Simulation summary

At the r2SCAN+rVV10 level, a surface Ti atom (bonded to 5 N, and to S of the adsorbate; 0.1 Å below the adsorbate-free surface's top heavy atom) beside intact adsorbed BuSH on pristine TiN(100) (at a coverage of 0.86/nm²) shows a shortest bond length Ti-N of 2.07 Å, a longest bond length Ti-N of 2.13 Å and a bond length Ti-S (to the adsorbate) of 2.69 Å.